GaAlAs$_{2}$ in the P-4m2 structure with 12.5% Be occupancy of the Al sublattice (1.4×10²¹ cm⁻³), chemically ordered alloy, periodic neutral impurities, r2SCAN lattice of the undoped host, spin-orbit coupling neglected / HSE06 on r²SCAN geometries (remark: this method missed its lab check) / absorption-edge blueshift: 0.313 eV / optical effective mass of holes m*$_{opt}$: 0.486 m_e / ω$_{p}$ (unscreened): 1.97 eV
rutile GeO$_{2}$ (P42/mnm) containing 1.5×10²¹ cm⁻³ substitutional Sb on Ge sites (4.17% site fraction), neutral dopants on a regular lattice, r2SCAN cell of the dopant-free crystal, SOC off / r2SCAN meta-GGA (remark: the same calculation in HSE06 missed its lab check) / optical bandgap increase with E$_{F}$ raised rigidly in the undoped host bands to give the same electron count: 1.523 eV / optical effective mass m*$_{opt}$ from rigidly filling the undoped host's conduction band with as many electrons: 0.492 m_e / unscreened plasma energy of the undoped host in the rigid-band approximation at the same electron concentration: 2.05 eV
Ce_Zn-doped Zn$_{2}$SnO$_{4}$ (P$_{4122}$) at 6.25% site fraction, 1.5×10²¹ Ce/cm³, periodically repeated neutral dopants, site with 4 O neighbors and point symmetry 2, r2SCAN lattice constants of the pristine host, no SOC / HSE06 on r²SCAN geometries (remark: this method missed its lab check) / optical bandgap increase with E$_{F}$ raised rigidly in the undoped host bands to give the same electron count: 1.384 eV / optical effective mass m*$_{opt}$ from rigidly filling the undoped host's conduction band with as many electrons: 0.454 m_e / unscreened plasma energy of the undoped host in the rigid-band approximation at the same electron concentration: 2.17 eV
GaAlAs$_{2}$ in the P-4m2 structure with 6.25% Se occupancy of the As sublattice (1.4×10²¹ cm⁻³), chemically ordered alloy, periodic neutral impurities, r2SCAN lattice of the undoped host, spin-orbit coupling neglected / r2SCAN meta-GGA (remark: the same calculation in HSE06 missed its lab check; the sampled k-points may miss some valleys) / optical gap widening in a charged cell of the undoped host with as many extra electrons and a uniform positive background: 0.495 eV / electron optical mass in the jellium-doped pure host at equal carrier density: 0.365 m_e / intraband plasma frequency of the pure host at equal electron doping with a homogeneous neutralizing background: 2.27 eV